DFT results

| Crystal | Space group | Case | Theory | Tensile surface stress averaged over directions [N/m] |
|---|---|---|---|---|
| MnGaSe$_3$ | Pnma | (001) surface plane, terminated by Se over Se and Mn | DFT-r2SCAN | 0.7 |
| tetragonal BaNi$_2$P$_4$ | - | (101) surface plane, terminated by a half-occupied layer of Ba over NiP | DFT-r2SCAN | 0.3 |